DFT results

At the r2SCAN+rVV10 level, wurtzite AlN with Mg on 25% of the cation sites and V on 12.5% of the cation sites (stress-free, one quasi-random Al30Mg12V6N48 cell, single domain) (remark: this method missed its lab check; the gap is narrow, which makes responses unsure) shows a piezoelectric constant d33 of 10.3 pm/V, a piezoelectric constant d31 of -3.8 pm/V, a piezoelectric constant d15 of -2.2 pm/V and a piezoelectric constant d33,f of a clamped film (along c) of 6.88 pm/V.
According to r2SCAN+rVV10, wurtzite ZnO with Li on 4.17% of the cation sites and Y on 4.17% of the cation sites (stress-free, one quasi-random Zn44Li2Y2O48 cell, single domain) (remark: this method missed its lab check) has a piezoelectric constant d33 of 19.2 pm/V, a piezoelectric constant d31 of -9.0 pm/V, a piezoelectric constant d15 of -14.9 pm/V and a piezoelectric constant d33,f of a clamped film (along c) of 8.47 pm/V.
According to r2SCAN, wurtzite Al0.75Sc0.25N with Mg on 2.08% of the cation sites and Zr on 2.08% of the cation sites (stress-free, one quasi-random Al34Sc12ZrMgN48 cell, single domain) (remark: the same calculation in r2SCAN+rVV10 missed its lab check) has a piezoelectric constant d33 of 14.6 pm/V, a piezoelectric constant d31 of -5.4 pm/V, a piezoelectric constant d15 of -2.6 pm/V and a piezoelectric constant d33,f of a clamped film (along c) of 8.97 pm/V.
According to HSE06, polar orthorhombic Hf<sub>0.5</sub>Zr<sub>0.5</sub>O<sub>2</sub> (space group 29) with cation-site Sb at 12.5% and compensating O vacancies on 3.12% of the O sublattice (stress-free, one quasi-random Hf14Zr14Sb4O62 cell, single domain, axis 1 the long one and 3 along the polarization as counted from fluorite) (remark: not checked against measurements; uncertain, as one strain is very soft; functionals disagree widely) has a piezoelectric constant d33 of -10.5 pm/V.
According to r2SCAN, wurtzite-structure Ga<sub>0.75</sub>Sc<sub>0.25</sub>N with 12.5% of its cation sites occupied by Y (stress-free, one quasi-random Ga30Sc12Y6N48 cell, single domain) (remark: the same calculation in r2SCAN+rVV10 missed its lab check) has a piezoelectric constant d33 of 19.4 pm/V, a piezoelectric constant d31 of -7.4 pm/V, a piezoelectric constant d15 of -3.2 pm/V and a piezoelectric constant d33,f of a clamped film (along c) of 10.63 pm/V.
At the r2SCAN+rVV10 level, carbon-doped Hf<sub>0.5</sub>Zr<sub>0.5</sub>O<sub>2</sub> in the polar Pca2_1 phase, C on 6.25% of cation sites (stress-free, one quasi-random Hf15Zr15C2O64 cell, single domain, axis 1 the long one and 3 along the polarization as counted from fluorite) (remark: not checked against measurements) shows a piezoelectric constant d33 of -0.6 pm/V, a piezoelectric constant d31 of -2.5 pm/V, a piezoelectric constant d32 of -2.1 pm/V, a piezoelectric constant d15 of -2.5 pm/V, a piezoelectric constant d24 of 6.5 pm/V and a piezoelectric constant d33,f of a clamped film (along c) of -2.10 pm/V.
According to r2SCAN, wurtzite-structure AlN with 16.7% of its cation sites occupied by B (stress-free, one quasi-random Al40B8N48 cell, single domain) (remark: the same calculation in r2SCAN+rVV10 missed its lab check) has a piezoelectric constant d33 of 3.6 pm/V, a piezoelectric constant d31 of -1.5 pm/V, a piezoelectric constant d15 of -0.8 pm/V and a piezoelectric constant d33,f of a clamped film (along c) of 2.76 pm/V.
According to r2SCAN+rVV10, Y–Ti co-doped polar o-phase HfO<sub>2</sub> (Pca2_1) with Y on 6.25% and Ti on 3.12% of cation sites, compensated by vacancies on 1.56% of O sites (stress-free, one quasi-random Hf29Y2TiO63 cell, single domain, axis 1 the long one and 3 along the polarization as counted from fluorite) (remark: not checked against measurements) has a piezoelectric constant d33 of -1.7 pm/V, a piezoelectric constant d31 of -2.5 pm/V, a piezoelectric constant d32 of -1.8 pm/V, a piezoelectric constant d15 of -1.9 pm/V, a piezoelectric constant d24 of 7.6 pm/V and a piezoelectric constant d33,f of a clamped film (along c) of -3.02 pm/V.
According to r2SCAN, Gd/Ta co-substituted Pca2₁ Hf<sub>0.5</sub>Zr<sub>0.5</sub>O<sub>2</sub> (Gd on 12.5% of cation sites, Ta on 12.5% of cation sites) (stress-free, one quasi-random Hf12Zr12Gd4Ta4O64 cell, single domain, axis 1 the long one and 3 along the polarization as counted from fluorite) (remark: not checked against measurements) has a piezoelectric constant d33 of -2.7 pm/V, a piezoelectric constant d31 of -7.2 pm/V, a piezoelectric constant d32 of -2.1 pm/V, a piezoelectric constant d15 of -5.3 pm/V, a piezoelectric constant d24 of 8.7 pm/V and a piezoelectric constant d33,f of a clamped film (along c) of -5.06 pm/V.
At the r2SCAN+rVV10 level, polar orthorhombic Hf<sub>0.5</sub>Zr<sub>0.5</sub>O<sub>2</sub> (space group 29) with cation-site Lu at 6.25% and compensating O vacancies on 1.56% of the O sublattice (stress-free, one quasi-random Hf15Zr15Lu2O63 cell, single domain, axis 1 the long one and 3 along the polarization as counted from fluorite) (remark: not checked against measurements) shows a piezoelectric constant d33 of -2.2 pm/V, a piezoelectric constant d31 of -1.6 pm/V, a piezoelectric constant d32 of -2.5 pm/V, a piezoelectric constant d15 of -2.1 pm/V, a piezoelectric constant d24 of 7.6 pm/V and a piezoelectric constant d33,f of a clamped film (along c) of -3.51 pm/V.
According to r2SCAN+rVV10, wurtzite-structure AlN with 4.17% of its cation sites occupied by Yb (stress-free, one quasi-random Al46Yb2N48 cell, single domain) (remark: this method missed its lab check) has a piezoelectric constant d33 of 6.0 pm/V, a piezoelectric constant d31 of -2.5 pm/V, a piezoelectric constant d15 of -2.8 pm/V and a piezoelectric constant d33,f of a clamped film (along c) of 4.45 pm/V.
At the HSE06 level, wurtzite-structure GaN with 4.17% of its cation sites occupied by Lu (stress-free, one quasi-random Ga46Lu2N48 cell, single domain) (remark: the same calculation in r2SCAN+rVV10 missed its lab check) shows a piezoelectric constant d33 of 3.2 pm/V, a piezoelectric constant d31 of -1.6 pm/V, a piezoelectric constant d15 of -3.1 pm/V and a piezoelectric constant d33,f of a clamped film (along c) of 2.32 pm/V.
According to r2SCAN, wurtzite GaN with Mg on 37.5% of the cation sites and W on 12.5% of the cation sites (stress-free, one quasi-random Ga24Mg18W6N48 cell, single domain) (remark: the same calculation in r2SCAN+rVV10 missed its lab check; the gap is narrow, which makes responses unsure) has a piezoelectric constant d33 of 10.8 pm/V, a piezoelectric constant d31 of -3.3 pm/V, a piezoelectric constant d15 of -3.1 pm/V and a piezoelectric constant d33,f of a clamped film (along c) of 7.81 pm/V.
At the LDA level, polar o-Hf<sub>0.5</sub>Zr<sub>0.5</sub>O<sub>2</sub> (Pca2_1) with a cation sublattice that is 12.5% Nb and 3.12% vacant, the vacancies compensating the Nb (stress-free, one quasi-random Zr14Hf13Nb4O64 cell, single domain, axis 1 the long one and 3 along the polarization as counted from fluorite) (remark: not checked against measurements) shows a piezoelectric constant d33 of -2.8 pm/V, a piezoelectric constant d31 of -2.2 pm/V, a piezoelectric constant d32 of -2.3 pm/V, a piezoelectric constant d15 of -2.2 pm/V, a piezoelectric constant d24 of 7.5 pm/V and a piezoelectric constant d33,f of a clamped film (along c) of -4.30 pm/V.
At the r2SCAN level, wurtzite-structure Zn<sub>0.67</sub>Mg<sub>0.33</sub>O with 4.17% of its cation sites occupied by Ca (stress-free, one quasi-random Zn30Mg16Ca2O48 cell, single domain) (remark: the same calculation in r2SCAN+rVV10 missed its lab check) shows a piezoelectric constant d33 of 17.2 pm/V, a piezoelectric constant d31 of -7.7 pm/V, a piezoelectric constant d15 of -10.5 pm/V and a piezoelectric constant d33,f of a clamped film (along c) of 8.28 pm/V.
According to PBEsol, wurtzite-structure GaN with 16.7% of its cation sites occupied by Yb (stress-free, one quasi-random Ga40Yb8N48 cell, single domain) (remark: the same calculation in r2SCAN+rVV10 missed its lab check) has a piezoelectric constant d33 of 7.2 pm/V, a piezoelectric constant d31 of -3.2 pm/V, a piezoelectric constant d15 of -4.0 pm/V and a piezoelectric constant d33,f of a clamped film (along c) of 4.62 pm/V.
At the HSE06 level, calcium- and germanium-codoped wurtzite AlN, with 12.5% and 12.5% of cation sites occupied, respectively (stress-free, one quasi-random Al36Ca6Ge6N48 cell, single domain) (remark: the same calculation in r2SCAN+rVV10 missed its lab check) shows a piezoelectric constant d33 of 6.0 pm/V, a piezoelectric constant d31 of -2.5 pm/V, a piezoelectric constant d15 of -3.7 pm/V and a piezoelectric constant d33,f of a clamped film (along c) of 4.28 pm/V.
According to r2SCAN, orthorhombic Pca2₁ HfO<sub>2</sub> with Zr on 75% of cation sites, the dopants ordered in consecutive neighbouring cation planes perpendicular to the polar phase's a axis (stress-free, Zr24Hf8O64 cell, single domain, axis 1 the long one and 3 along the polarization as counted from fluorite) (remark: not checked against measurements) has a piezoelectric constant d33 of -1.8 pm/V, a piezoelectric constant d31 of -3.7 pm/V, a piezoelectric constant d32 of -2.6 pm/V, a piezoelectric constant d15 of -3.5 pm/V, a piezoelectric constant d24 of 7.9 pm/V and a piezoelectric constant d33,f of a clamped film (along c) of -3.71 pm/V.
According to r2SCAN+rVV10, wurtzite-structure ZnO with 8.33% of its cation sites occupied by Be (stress-free, one quasi-random Zn44Be4O48 cell, single domain) (remark: this method missed its lab check) has a piezoelectric constant d33 of 11.0 pm/V, a piezoelectric constant d31 of -5.5 pm/V, a piezoelectric constant d15 of -12.5 pm/V and a piezoelectric constant d33,f of a clamped film (along c) of 5.48 pm/V.
At the r2SCAN+rVV10 level, polar orthorhombic Hf<sub>0.25</sub>Zr<sub>0.75</sub>O<sub>2</sub> (space group 29) with cation-site Ba at 6.25% and compensating O vacancies on 3.12% of the O sublattice (stress-free, one quasi-random Zr23Hf7Ba2O62 cell, single domain, axis 1 the long one and 3 along the polarization as counted from fluorite) (remark: not checked against measurements) shows a piezoelectric constant d33 of -3.0 pm/V, a piezoelectric constant d31 of -1.9 pm/V, a piezoelectric constant d32 of -5.2 pm/V, a piezoelectric constant d15 of -4.3 pm/V, a piezoelectric constant d24 of 5.7 pm/V and a piezoelectric constant d33,f of a clamped film (along c) of -5.18 pm/V.
At the LDA level, magnesium- and zirconium-codoped wurtzite AlN, with 12.5% and 12.5% of cation sites occupied, respectively (stress-free, one quasi-random Al36Mg6Zr6N48 cell, single domain) (remark: the same calculation in r2SCAN+rVV10 missed its lab check) shows a piezoelectric constant d33 of 19.0 pm/V, a piezoelectric constant d31 of -6.8 pm/V, a piezoelectric constant d15 of -3.1 pm/V and a piezoelectric constant d33,f of a clamped film (along c) of 11.61 pm/V.
According to LDA, wurtzite GaN with zirconium substituted on 18.8% of cation sites and a compensating cation-vacancy concentration of 6.25% of cation sites (stress-free, one quasi-random Ga36Zr9N48 cell, single domain) (remark: the same calculation in r2SCAN+rVV10 missed its lab check) has a piezoelectric constant d33 of 4.0 pm/V, a piezoelectric constant d31 of -1.7 pm/V, a piezoelectric constant d15 of -5.7 pm/V and a piezoelectric constant d33,f of a clamped film (along c) of 2.84 pm/V.
At the LDA level, wurtzite-structure Al<sub>0.67</sub>Sc<sub>0.33</sub>N with 4.17% of its cation sites occupied by Lu (stress-free, one quasi-random Al30Sc16Lu2N48 cell, single domain) (remark: the same calculation in r2SCAN+rVV10 missed its lab check) shows a piezoelectric constant d33 of 41.7 pm/V, a piezoelectric constant d31 of -14.6 pm/V, a piezoelectric constant d15 of -2.3 pm/V and a piezoelectric constant d33,f of a clamped film (along c) of 17.53 pm/V.
According to PBEsol, polar orthorhombic (Pca21) Hf0.5Zr0.5O2 with Lu on 18.8% of the cation sites and compensating vacancies on 4.69% of the O sites (stress-free, one quasi-random Hf13Zr13Lu6O61 cell, single domain, axis 1 the long one and 3 along the polarization as counted from fluorite) (remark: not checked against measurements; the polar phase is strongly distorted) has a piezoelectric constant d33 of -1.0 pm/V, a piezoelectric constant d31 of 1.5 pm/V, a piezoelectric constant d32 of -1.7 pm/V, a piezoelectric constant d15 of 3.3 pm/V, a piezoelectric constant d24 of 12.4 pm/V and a piezoelectric constant d33,f of a clamped film (along c) of -1.11 pm/V.